Computed values

With hybrid DFT (HSE06), we obtain for a Si dangling bond (backed by two C and one N) near the interface of nitrided SiO2 on 4H-SiC(11-20) (0.6 Å into the 4H-SiC from interface 2, total charge 0, reaction: Si• + NH3 → Si-NH2 + H) (remark: one path at one site in one model; the bonds that change differ from those named; an end point may not be fully relaxed; not checked against measurements) an E$_{IS}$ relative to neutral DB + NH$_3$(g) of -0.42 eV, an apparent reaction barrier measured from the isolated neutral dangling bond and gaseous NH$_3$ of 1.36 eV and an E$_{FS}$ − E(DB⁰) − E(NH$_3$, gas) of 0.82 eV.

Calculations on a Si dangling bond (backed by two Si and one O) near the interface of SiO2 on Si(001) (1.2 Å into the Si from interface 1, total charge 0, reaction: Si• + NH3 → Si-NH2 + H) with DFT (r2SCAN) (remark: one path at one site in one model; the released atom ends up bonded, not free; an end point may not be fully relaxed; not checked against measurements) yield an E$_{IS}$ relative to neutral DB + NH$_3$(g) of -0.07 eV.

Calculations on a Si dangling bond (backed by three Si) near the interface of Al2O3 on Si(001) (0.9 Å into the Si from interface 1, the upper (001) face of Si against Al2O3, total charge 0, reaction: Si• + NH3 → Si-NH2 + H) with hybrid DFT (HSE06) (remark: one path at one site in one model; the bonds that change differ from those named; the released atom ends up bonded, not free; not checked against measurements) yield an E$_{IS}$ relative to neutral DB + NH$_3$(g) of -0.17 eV and an apparent reaction barrier measured from the isolated neutral dangling bond and gaseous NH$_3$ of 1.75 eV.

Calculations on an As dangling bond with one As, one Ga and one In back-bond near the Al$_2$O$_3$/As-terminated In$_{0.5}$Ga$_{0.5}$As(001) interface (1.4 Å into the In0.5Ga0.5As from interface 2, the lower As-terminated (001) face of In0.5Ga0.5As against Al2O3, total charge 0, reaction: As• + NH3 → As-NH2 + H) with RPBE (remark: one path at one site in one model; the bonds that change differ from those named; the released atom ends up bonded, not free; not checked against measurements) yield an E$_{IS}$ relative to neutral DB + NH$_3$(g) of -0.01 eV and an apparent reaction barrier measured from the isolated neutral dangling bond and gaseous NH$_3$ of 0.87 eV.

With LC-ωPBE, we obtain for a Ga dangling bond (backed by three N) near the interface of SiO2 on the polar faces of GaN (0.7 Å into the GaN from interface 1, the Ga face, (0001), of GaN against SiO2, total charge 0, reaction: Ga• + NH3 → Ga-NH2 + H) (remark: one path at one site in one model; the dangling bond's spin starts on another atom; the released atom ends up bonded, not free; not checked against measurements) an E$_{IS}$ relative to neutral DB + NH$_3$(g) of -0.93 eV, an apparent reaction barrier measured from the isolated neutral dangling bond and gaseous NH$_3$ of 0.46 eV and an E$_{FS}$ − E(DB⁰) − E(NH$_3$, gas) of 0.40 eV.

With hybrid DFT (HSE06), we obtain for the •Si≡Si3 defect near the HfO$_2$/Si(001) interface (0.7 Å into the Si from interface 2, the lower (001) face of Si against HfO2, total charge 0, reaction: Si• + NH3 → Si-NH2 + H) (remark: one path at one site in one model; the released atom ends up bonded, not free; not checked against measurements) an E$_{IS}$ relative to neutral DB + NH$_3$(g) of -0.49 eV and an E$_{FS}$ − E(DB⁰) − E(NH$_3$, gas) of -0.57 eV.